First-principles data

Si4Sb3Br3 (space group P2_1/m) by r²SCAN (remark: doubtful: it includes the strain energy of another functional's geometry) -> formation energy 0.00 eV/atom
cubic niobium nitride by LDA (remark: doubtful: it includes the strain energy of another functional's geometry) -> formation energy -1.62 eV/atom [experiment: NbN (phase not stated): formation enthalpy = -56.2 kcal/mol (298 K)]
Sn2Si3Ge5 (space group I-4m2) by PET-MAD-S 1.6 (machine-learned potential) -> formation energy 0.06 eV/atom
PtMn3 (space group Pm-3m) by PBEsol -> formation energy -0.08 eV/atom
CoPdNi (space group I4mm) by MACE-MPA-0 (machine-learned potential) -> formation energy 0.03 eV/atom
PbZrTe3 (space group P6_3/mmc) by PBE -> formation energy -0.38 eV/atom
Pt2In3Sn (space group R3m) by PET-MAD-S 1.6 (machine-learned potential) -> formation energy -0.59 eV/atom
TlGaSeTe (space group P3m1) by PET-OMat-S (machine-learned potential) (remark: doubtful: it includes the strain energy of another functional's geometry) -> formation energy -0.25 eV/atom
ZrGeSi (space group F222) by LDA (remark: doubtful: it includes the strain energy of another functional's geometry) -> formation energy -0.63 eV/atom
Sn4SSe3 (space group Pm) by SCAN (remark: doubtful: it includes the strain energy of another functional's geometry) -> formation energy -0.42 eV/atom
SbB3N4 (space group Pmm2) by PBEsol (remark: doubtful: it includes the strain energy of another functional's geometry) -> formation energy -0.03 eV/atom
Ca2SrIrO6 (space group Fm-3m) by MACE-MPA-0 (machine-learned potential) -> formation energy -1.96 eV/atom
Sn3GeO4 (space group Cm) by MACE-MPA-0 (machine-learned potential) (remark: doubtful: it includes the strain energy of another functional's geometry) -> formation energy -1.33 eV/atom
Cr6GaPb (space group Pm-3) by MACE-MPA-0 (machine-learned potential) -> formation energy 0.31 eV/atom
Co3Pd (space group P4/mmm) by PET-OMat-S (machine-learned potential) -> formation energy 0.05 eV/atom
SiSn (space group P2/c) by LAK (remark: doubtful: it includes the strain energy of another functional's geometry) -> formation energy 0.61 eV/atom
InScZnO4 (space group R3m) by LDA -> formation energy -2.52 eV/atom
TaW2Nb (space group Pmmm) by PBEsol -> formation energy -0.06 eV/atom
TaSiC2 (space group P3m1) by PBE -> formation energy -0.04 eV/atom
Hf3ZrO8 (space group C222) by r²SCAN -> formation energy -3.86 eV/atom
ZrHfSi4 (space group C2/m) by PBEsol -> formation energy -0.71 eV/atom
KBiZr2O6 (space group P4/mmm) by PW91 (remark: doubtful: it includes the strain energy of another functional's geometry) -> formation energy -2.58 eV/atom
Tl2MnAlO4 (space group Imma) by PBE+U -> formation energy -1.69 eV/atom
Ba3Zr2Te7 (space group I4/mmm) by PBEsol (remark: doubtful: it includes the strain energy of another functional's geometry) -> formation energy -1.21 eV/atom
Ga6NP5 (space group C222) by PBEsol -> formation energy -0.37 eV/atom
GeSi9 (space group R3m) by MS2 (remark: doubtful: it includes the strain energy of another functional's geometry) -> formation energy 0.02 eV/atom
SrTi2B2O7 (space group R32) by r²SCAN -> formation energy -2.87 eV/atom
SrAl2ZrO6 (space group P-3m1) by MACE-MPA-0 (machine-learned potential) -> formation energy -3.05 eV/atom
Hg4SSeTe2 (space group P3m1) by MS2 (remark: doubtful: it includes the strain energy of another functional's geometry) -> formation energy -0.12 eV/atom
InScN2 (space group P4/mmm) by SCAN -> formation energy -1.01 eV/atom
LiInSnSb2 (space group P-4m2) by WC -> formation energy -0.01 eV/atom
InB3N4 (space group P-6m2) by vdW-DF (remark: doubtful: it includes the strain energy of another functional's geometry) -> formation energy 0.68 eV/atom